First-principles data

With PBEsol on HSE06 geometries, we obtain for Sr on Al's site in wurtzite AlN [P63mc] (charge +2, spin 3/2, about Cs symmetry, nucleus: Sr with 5 N at 2.26 to 2.93 Å, part of the defect, 2.3 Å from the atom with the most spin) (remark: the ground state is unsure; rough, as it's sensitive to the k-mesh; the isotropic part lacks core polarization) an isotropic ⁸⁷Sr hyperfine coupling a of -1.80 MHz and an axial ⁸⁷Sr hyperfine coupling b (A∥ = a + 2b) of 1.60 MHz.